Simulation summary

transition-state theory on r2SCAN+rVV10 predicts that MoO2Cl2 adsorbed on a full inhibitor layer of ethanol (bound by EtOH + OH* → C2H5O* + H2O; 5.4 per nm²) on amorphous Al2O3 with 7.2 OH/nm² (1.11 nm² of surface per supercell) (remark: not checked against measurements; one patch of a glass that a learned potential made; the slab has a lower form; with estimated vibrations) has an Arrhenius activation energy Ea,des for desorption of the intact molecule, T = 400 °C of 0.89 eV, a log10(ν_des / s⁻¹) for desorption of the intact molecule at 400 °C of 18.2, a log10(k_des/s⁻¹) for molecular desorption at 250 °C of 9.6, a log10(k_des/s⁻¹) for molecular desorption at 400 °C of 11.6 and a log10(k_des/s⁻¹) for molecular desorption at 550 °C of 12.7.

transition-state theory on r2SCAN+rVV10 gives HfCl4 adsorbed on a full inhibitor layer of butanal (bound by butanal → C4H7O* + ½ H2; 3.8 per nm²) on bare Ru(0001) surface (1.57 nm² of surface per supercell) (remark: not checked against measurements; it binds more strongly between the inhibitors; with estimated vibrations) an Arrhenius activation energy Ea,des for desorption of the intact molecule, T = 250 °C of 0.37 eV, a log10(ν_des / s⁻¹) for desorption of the intact molecule at 250 °C of 16.5, a log10(k_des/s⁻¹) for molecular desorption at 150 °C of 12.1 and a log10(k_des/s⁻¹) for molecular desorption at 250 °C of 12.9.

transition-state theory on rev-vdW-DF2//r2SCAN+rVV10 predicts that bis(tert-butylimido)bis(dimethylamido)molybdenum adsorbed on a full inhibitor layer of aniline (bound by aniline → C6H6N* + ½ H2; 2.0 per nm²), less one molecule per cell, on bare W(110) surface (1.48 nm² of surface per supercell) (remark: not checked against measurements; with estimated vibrations) has an Arrhenius activation energy Ea,des for desorption of the intact molecule, T = 250 °C of 2.14 eV, a log10(k_des/s⁻¹) for molecular desorption at 150 °C of -1.9, a log10(k_des/s⁻¹) for molecular desorption at 250 °C of 2.9 and a log10(k_des/s⁻¹) for molecular desorption at 350 °C of 6.2.

transition-state theory on optB88-vdW//r2SCAN+rVV10 gives tetrakis(dimethylamido)molybdenum adsorbed on a full inhibitor layer of bis(dimethylamino)dimethylsilane (bound by SiMe2(NMe2)2 → SiC6H17N2* + ½ H2; 2.0 per nm²), less one molecule per cell, on bare Mo(110) (1.54 nm² cell) (remark: not checked against measurements; the inhibitors move aside, over an unknown barrier; with estimated vibrations) an Arrhenius activation energy Ea,des for desorption of the intact molecule, T = 250 °C of 1.66 eV, a log10(k_des/s⁻¹) for molecular desorption at 150 °C of 2.5, a log10(k_des/s⁻¹) for molecular desorption at 250 °C of 6.3 and a log10(k_des/s⁻¹) for molecular desorption at 350 °C of 8.9.

transition-state theory on rev-vdW-DF2//r2SCAN+rVV10 gives tricarbonyl(trimethylenemethane)ruthenium adsorbed on a full inhibitor layer of (dimethylamino)trimethylsilane (bound by SiMe3(NMe2) → SiC5H14N* + ½ H2; 1.8 per nm²), less one molecule per cell, on bare Pt(111) surface (1.67 nm² of surface per supercell) (remark: not checked against measurements; with estimated vibrations) an Arrhenius activation energy Ea,des for desorption of the intact molecule, T = 250 °C of 3.42 eV, a log10(k_des/s⁻¹) for molecular desorption at 150 °C of -21.9, a log10(k_des/s⁻¹) for molecular desorption at 250 °C of -14.1 and a log10(k_des/s⁻¹) for molecular desorption at 350 °C of -8.8.

transition-state theory on rev-vdW-DF2//r2SCAN+rVV10 gives C6H6 adsorbed on bare TiN(100) surface (1.16 nm² of surface per supercell) (remark: not checked against measurements) an Arrhenius activation energy Ea,des for desorption of the intact molecule, T = 250 °C of 0.54 eV, a log10(k_des/s⁻¹) for molecular desorption at 150 °C of 8.8, a log10(k_des/s⁻¹) for molecular desorption at 250 °C of 10.1, a log10(k_des/s⁻¹) for molecular desorption at 350 °C of 10.9 and a log10(k_des/s⁻¹) for molecular desorption at 450 °C of 11.5.

transition-state theory on optB88-vdW//r2SCAN+rVV10 gives tricarbonyl(trimethylenemethane)ruthenium adsorbed on a full inhibitor layer of butanal (bound by butanal → C4H7O* + H*; 3.8 per nm²) on pristine C54-TiSi2(001) (1.57 nm² of surface per supercell) (remark: not checked against measurements; the inhibitors move aside, over an unknown barrier; the slab has a lower form; with estimated vibrations) an Arrhenius activation energy Ea,des for desorption of the intact molecule, T = 250 °C of 0.79 eV, a log10(k_des/s⁻¹) for molecular desorption at 150 °C of 8.1, a log10(k_des/s⁻¹) for molecular desorption at 250 °C of 10.0 and a log10(k_des/s⁻¹) for molecular desorption at 350 °C of 11.2.

transition-state theory on HSE06-D3(BJ)//r2SCAN+rVV10 gives MoCl5 adsorbed on a full inhibitor layer of (dimethylamino)trimethylsilane (bound by SiMe3(NMe2) + H* → SiC3H9* + C2H7N; 3.0 per nm²), less one molecule per cell, on hydroxylated monoclinic ZrO2(-111), with 4.5 bridging OH per nm² (1.33 nm² cell) (remark: not checked against measurements; with estimated vibrations) an Arrhenius activation energy Ea,des for desorption of the intact molecule, T = 400 °C of 2.21 eV, a log10(k_des/s⁻¹) for molecular desorption at 250 °C of -3.5, a log10(k_des/s⁻¹) for molecular desorption at 400 °C of 1.2 and a log10(k_des/s⁻¹) for molecular desorption at 550 °C of 4.2.